## LiNbO₃ (lithium metaniobate) (R3c), LiNbO₃-type, (0001)[21̄1̄0] shear, other stress components relaxed
r²SCAN results
shear-induced dilatation at 1.4% shear strain: 0.0 %
shear-induced dilatation at 3.5% shear strain: 0.2 %
shear-induced dilatation at 7% shear strain: 0.7 %
shear-induced dilatation at 10.5% shear strain: 1.5 %
shear-induced dilatation at 12.2% shear strain: 2.2 %
shear-induced dilatation at 14% shear strain: 3.0 %

## an isolated pair of neutral C and Pd atoms, lowest electronic state found, head-on collision, by centre-of-mass energy
scalar-relativistic CCSD(T) results
remark: not checked against measurements
r_min at 1 eV: 1.318 Å
r_min at 3 eV: 1.266 Å
r_min at 10 eV: 1.152 Å
r_min at 30 eV: 0.995 Å
r_min at 100 eV: 0.797 Å
r_min at 300 eV: 0.614 Å

## a-InGaZnO (In:Ga:Zn = 1:3:2), O atom (bonded to 1 Ga and 2 Zn; 3.82 Å from the defect) at an O vacancy holding two H (charge +2; as one H on metal and a hydroxyl; the missing O was bonded to 1 In, 1 Ga and 2 Zn; nearest metals Ga at 1.7 Å, Zn at 2.1 Å, Zn at 2.3 Å, In at 2.8 Å and Ga at 3.5 Å)
r²SCAN results
remark: such values missed their lab check; a learned potential made the glass
¹⁷O quadrupolar coupling constant C_Q: 5.07 MHz
η (EFG): 0.17

## M-phase (P21/c) HfO₂ (111) film with 5 layers of metal ions and vacuum on both sides, 2 O removed per 49 Å² of each surface, with 2 F added in place of each
r²SCAN+rVV10 results
remark: not checked against measurements
separation of cation layers 1 and 2 (layer 1 outermost, mean of the two faces): 2.826 Å
separation of cation layers 2 and 3 (layer 1 outermost, mean of the two faces): 2.813 Å

## V_O defect in the interface region of a-Al₂O₃ on a-InGaZnO₄, site with 2 Ga, 1 In and 1 Zn neighbors in amorphous InGaZnO₄, 6.6 Å away from interface 2
HSE06 results
remark: one site in one model; the glass itself may hold the carrier; includes a wider rearrangement of the stack; not converged with the cell's size; a lower structure may be missing; this method missed its lab check; includes rebonding
configuration-coordinate difference ΔQ between the +2 and 0 charge states: 23.0 amu^½ Å

## dissociative electron capture by VBr yielding V⁻ + Br in the gas phase
PBE0-D3(BJ)//ωB97X-D3(BJ) results
remark: not checked against measurements; includes a large, rough spin-orbit shift
0 K thermochemical limit for the reaction: 3.30 eV

## diamond cubic elemental silicon (Fd3̄m), substitutional Nb impurity (Nb_Si), charge -1, spin 1, about Td symmetry, nucleus: Si with 4 Si at 2.34 to 2.36 Å, 3.89 Å from the atom with the most spin, mean of 12 alike
DD-PBE0 on HSE06 geometries results
remark: the isotropic part lacks core polarization
isotropic hyperfine interaction with the ²⁹Si nucleus: -24.1 MHz
anisotropic ²⁹Si hyperfine constant b (A∥ = a + 2b): -0.67 MHz

## bare RuAl (110) substrate, C atom (in C5MoO5; bonded to O and Mo, and to 2 Ru of the surface; one of 2 alike) of reacted Mo(CO)6 (split into C5MoO5 (on Al and Ru) and CO (on Al and Ru)), θ = 1.00 nm⁻²
PBEsol ΔSCF on r²SCAN+rVV10 geometries results
remark: not checked against measurements; other products may be lower
C 1s core-level shift (work function of the adsorbate-free surface added) with respect to C bound to O and Mo in gaseous molybdenum hexacarbonyl: -3.18 eV

## a-SiO₂ with 4.1 OH/nm², reaction O-H* + O-Si(nPr)Cl2* → (O)2Si(nPr)Cl* + HCl (later ligand exchange; following O-H* + Si(nPr)Cl3 → O-Si(nPr)Cl2* + HCl; the grafted Si is bonded to one O of the surface), 1.45 nm² simulation cell
transition-state theory on ωB97M-V//r²SCAN+rVV10 with a CCSD(T) cluster correction results
remark: r2SCAN+rVV10 missed its lab check on barriers; a higher saddle may lie on the way; one patch of a glass that a learned potential made
log10 of the rate constant in s⁻¹ at 100 °C: -7.2
log10 of the rate constant in s⁻¹ at 200 °C: -3.2
log10 of the rate constant in s⁻¹ at 300 °C: -0.7
log10 of the rate constant in s⁻¹ at 400 °C: 1.1

## transition state of the gas-phase ligand exchange Pt(MeCp)(CH3)3 + SiH3N(CH3)2 → Pt(N(CH3)2)(MeCp)(CH3)2 + SiH3CH3, on the singlet surface
ωB97X-D3(BJ) results
magnitude of the imaginary vibrational frequency: 123 1/cm
platinum–silicon interatomic distance for the additional bond joining the reactants: 2.74 Å
Mayer bond order of the extra platinum–silicon bond connecting the two reactant fragments: 0.19
sum of Hirshfeld charges on the atoms of the first reactant: 0.17 e

## InGaZnO₄ (indium gallium zinc oxide) (P2/m), Zn–Sn complex (Zn_Ga–Sn_In), Ga and Zn ordered in rows, charge +1, spin 1/2, on the In site with 6 O at a mean 2.19 Å, about Cs symmetry, nucleus: O with 1 Ga at 1.94 Å and 2 Zn at 2.06 to 2.07 Å, with the most spin
r²SCAN on HSE06 geometries results
remark: in a test radical the isotropic part was over 25% off the all-electron value
isotropic part of the ¹⁷O hyperfine tensor: -77.2 MHz
anisotropic ¹⁷O hyperfine coupling constant b (A∥ = a + 2b): -90.9 MHz

## the gas-phase reaction CH3CH2SH + cyclo[NHSiH2NHSiH2] → CH3CH2SSiH2NHSiH2NH2, second reactant: a molecular model of a silazane ring of two Si; surface modeled: silicon nitride
PBE0-D3(BJ)//ωB97X-D3(BJ) results
remark: not checked against measurements; a structure keeps a stray imaginary mode
singlet TS enthalpy relative to isolated reactants (T = 298 K): 68.2 kJ/mol

## reaction of Si(CH₃)₃(OSiF₃) with H₃PO₄ in aqueous solution to form Si(OH)(CH₃)₃ and SiF₃(OP(O)(OH)₂), undissociated solutes at 1 mol L⁻¹ in pure water, no explicit solvent molecules
ωB97M-V/SMD//B3LYP-D4 results
remark: checked against only a few measurements
G(products) − G(reactants) at 25 °C: 36.5 kJ/mol
electronic reaction energy: 38.4 kJ/mol

## CH₂CH on Al/Ir-terminated IrAl(110)
r²SCAN+rVV10//rev-vdW-DF2 results
remark: the same calculation in rev-vdW-DF2 missed its lab check
formation energy (reference species: CH₄(g), H₂(g)): 1.76 eV

## β-Si₃N₄ (0001) facet functionalized with NH₂ at 6.0/nm² and NH at 6.0/nm², F atom (bonded to Ti; one of 2 alike) of intact adsorbed TiF4, θ = 0.67 nm⁻²
r²SCAN+rVV10 results
F-Ti bond distance: 1.83 Å
height along the surface normal, measured from the adsorbate-free slab's topmost heavy atom: 1.4 Å

## a 6-atom Mo cluster on Rh(111), lowest form found, unreacted with the surface
PBEsol results
remark: the same calculation in r2SCAN+rVV10 missed its lab check
Eb = [n E_adatom/slab − E_cluster/slab − (n − 1) E_slab]/n: 0.48 eV
energy required to detach a single atom from the cluster onto the bare surface as an isolated adatom: 0.60 eV
excess energy per atom relative to the bulk metal: 0.98 eV
average binding energy per atom of the supported cluster, free-atom reference (positive = bound): 6.14 eV
reaction energy for dissociation into adsorbed fragments of 3 and 3 atoms: 0.72 eV

## beta-gallium sesquioxide, B at the Ga position (B_Ga), B shifted from the tet. Ga position on relaxation, uncharged, defect conc. 1E20 cm-3, directional avg.
r²SCAN + T-matrix and Boltzmann transport results
remark: this method missed its lab check
κ_lat(200 K): 25.1 W/m·K
κ_lat(400 K): 12.0 W/m·K
κ_lat(600 K): 8.01 W/m·K

## clean (0001) facet of Ru, reaction Ru(dmpd)2 → C14H21Ru* + H* (by C-H scission; Ru(dmpd)2 = bis(2,4-dimethylpentadienyl)ruthenium) at a full inhibitor layer of acetic acid (bound by AcOH → C2H3O2* + ½ H2; 7.6 per nm²), less one molecule per cell,, 1.57 nm² periodic slab model
r²SCAN+rVV10 results
remark: not checked against measurements
transition-state energy relative to the separated reactants: 1.54 eV
energy barrier with respect to the adsorbed state: 2.15 eV
transition-state energy difference between the inhibited and uninhibited surfaces (inhibited − uninhibited, each at its best site): 5.20 eV

## gaseous CFClBrI, name: bromochlorofluoroiodomethane
ωB97M-V//ωB97X-D3(BJ) results
vertical ionisation energy (VIE): 9.89 eV
adiabatic ionization potential: 9.73 eV

## amorphous ternary oxide containing indium and gallium in a mole ratio of 3 to 1, O atom (bonded to 2 In and 1 Ga at 1.90 to 2.18 Å), undefected host, quenched structure no. 2
LAK on r²SCAN geometries results
remark: such values missed their lab check; a learned potential made the glass
¹⁷O quadrupolar coupling constant C_Q: 4.27 MHz

## conversion of adsorbed Ir(CH₂CHCH₂)(CO)₃ and adsorbed oxygen into adsorbed Ir(CH₂CHCH)(CO)₃ and adsorbed OH on Ir(111)
harmonic transition-state theory on rev-vdW-DF2 results
remark: this method missed its lab check on barriers; a bond is so stretched that an adsorbate may be little more than its pieces; a ligand is bound by another atom than usual
log10(kf/s⁻¹) at 200 °C, per site at unit coverages: -0.4
log10(kf/s⁻¹) at 300 °C, per site at unit coverages: 1.8
log10(kf/s⁻¹) at 400 °C, per site at unit coverages: 3.4

## Mo(110) slab, initially bare, with H surface coverage of 3.6 atoms per square nanometre, removal of one surface atom as Mo(g), in-plane supercell area: 0.84 nm2
r²SCAN+rVV10 results
remark: not checked against measurements; an upper bound
removal energy at the easiest site found, with any ligands taken from the surface: 7.56 eV

## TiAl₃ (titanium trialuminide) (I4/mmm), vacancy-mediated migration of Ni, substituting for Al, as a complex with a vacant Al site
r²SCAN results
remark: not checked against measurements; the host rearranges differently round the pair and the lone vacancy
vacancy–solute binding energy, positive for attraction: 0.31 eV

## an isolated pair of neutral Cl and Ti atoms, lowest electronic state found, classical scattering by the repulsive part of the potential, by centre-of-mass energy
scalar-relativistic ωB97M-V results
remark: not checked against measurements
transport cross-section σtr at E = 100 eV: 3.30 Å²
transport cross-section σtr at E = 300 eV: 1.94 Å²
transport cross-section σtr at E = 1000 eV: 0.917 Å²
transport cross-section σtr at E = 3000 eV: 0.407 Å²